Crystal; Case; Method; Remark; Result
a-SiO2 (4.1 OH/nm²); reaction O-H* + SiH2I2 → O-SiHI2* + H2 (first ligand exchange), 1.45 nm² cell; r²SCAN+rVV10; one patch of a glass that a learned potential made; "H-H distance at the transition state (a bond that the reaction forms) 1.14 Å; Si-O distance at the transition state (a bond that the reaction forms) 1.74 Å; H-O distance at the transition state (a bond that the reaction forms) 1.07 Å; O-H distance at the transition state (a bond that the reaction breaks, shorter of two) 1.11 Å; O-H distance at the transition state (a bond that the reaction breaks, longer of two) 1.41 Å; Si-H distance at the transition state (a bond that the reaction breaks) 1.60 Å"
monoclinic hafnium oxide; point defect Cu_i, net spin 1 μB at charge 0 and 0 μB at charge -1; HISS; "one charge is never the lowest (negative U); such values missed their lab check"; "relaxation energy (charge 0, from the geometry of charge -1) 1.07 eV; Huang Rhys factor (charge 0, from the geometry of charge -1) 29; effective phonon energy (charge 0, along the 0/-1 configuration coordinate) 30 meV; relaxation energy (charge -1, from the geometry of charge 0) 1.02 eV; Huang Rhys factor (charge -1, from the geometry of charge 0) 27; effective phonon energy (charge -1, along the 0/-1 configuration coordinate) 32 meV"